According to rev-vdW-DF2//r²SCAN+rVV10, the reaction O-H* + Hf(NEtMe)4 → O-Hf(NEtMe)3* + HNEtMe (Hf(NEtMe)4 = tetrakis(ethylmethylamido)hafnium) at a full inhibitor layer of butylphosphonic acid (bound by BuPO3H2 + OH* → PC4H10O3* + H2O; 3.3 per nm²) on amorphous HfO2 with 6.7×10¹⁴ OH/cm² (1.19 nm² supercell) (remark: not checked against measurements; a structure isn't fully relaxed; from a constrained structure, not a true saddle; one patch of a glass that a learned potential made; other bonds change too) has a ΔE‡ relative to the separated reactants of 3.95 eV, a ΔE‡ (from the adsorbed state) of 4.67 eV and an increase in TS energy caused by the inhibitor, relative to the uninhibited surface, each at its best site of 5.70 eV.